Computed values

Sn$_2$GeO$_6$ (space group #136), (201) face
functional: r²SCAN
γ$_{surf}$: 1.4 J m⁻²

SnTa$_2$F$_{12}$ (space group #198)
functional: r²SCAN
calculated smallest direct gap: 5.23 eV